At the r²SCAN level, Sn2Pb3Si3 (tin lead silicide) in #38 ((001) in-plane biaxial strain of +1.5%) shows a volume of 31.7 Å³ per atom.